r²SCANh predicts that PbLa3Mo6O24 in P1, #1 has a calculated bandgap of 2.19 eV.